Within r2SCAN meta-GGA, a Zn atom (bonded to 4 O at 1.91 to 2.04 Å) in a-InGaZnO4 (cooling rate 270 K/ps) (sample 8, generated by quenching, no defect introduced) (remark: such values missed their lab check; a learned potential made the glass) is found to have a quadrupole coupling C_Q of ⁶⁷Zn of -25.7 MHz and a field-gradient asymmetry η of 0.52.